Simulation summary

According to r2SCAN+rVV10, an N atom (bonded to C and W) of intact adsorbed W(NtBu)2(NMe2)2 on clean NiSi(010) (Pnma setting, b the shortest axis) (at a coverage of 0.44/nm²) (remark: the thin slab distorts; the surface is metastable, as it has a lower form; partly dissociated, with a bond stretched by over 18%) has a d(N–C) of 1.45 Å, a d(N–W) of 1.75 Å and a height relative to the topmost heavy atom of the surface before adsorption of 3.4 Å.

According to r2SCAN+rVV10, an N atom (in C4H13N2Si; bonded to 2 C and Si) of the adsorbed product of the step SiH(NMe2)3 → SiH(NMe2)2* + NMe2* on clean (100) surface of TiN (at a coverage of 0.86/nm²) (remark: the program warned about the relaxation's electronic state; the product may have lower forms) has a d(N–C) of 1.45 Å, a d(N–Si) of 1.74 Å and a height relative to the topmost heavy atom of the surface before adsorption of 3.8 Å.